compound  space group  functional  relative energy (fluorite-type polymorph taken as zero) [meV/atom]
anatase-type ZrO2  -  GGA-PBEsol  4.07
Hf1 O2  Pca21, no. 29  GGA-PBE  -57.09